DFT results

Calculations on Ir₃Rh₂Co₂ in C2/m with r2SCAN meta-GGA yield a ρλ along the worst axis of 15.3 ×10⁻¹⁶ Ω m².
With r2SCAN+SOC, we obtain for C10H8CdN2O2S2 in P21/c a magnitude of the valence-band spin splitting of 0.00 meV, a VB spin-splitting coefficient α of 0.00 eV Å, a spin splitting of the conduction band of 0.00 meV and a conduction band spin splitting parameter αc of 0.00 eV Å.